Task: estimate the r²SCAN+rVV10 result for the (01-15) surface of MgHfO3 (R3c).
Answer: surface energy 2.13 J/m2

Q: What does r²SCAN give for Y$_{4}$SbS$_{2}$ (Cmcm, orthorhombic)?
A: The formation energy is -1.71 eV/atom.

Q: What does r²SCAN give for cubic pyrochlore Y$_{2}$Ge$_{2}$O$_{7}$?
A: The static dielectric constant is 16.7.

Q: What does r²SCAN give for the (01-1) surface of K4UO5 (P-1) (remark: may be polar)?
A: The surface energy is 0.53 J/m2.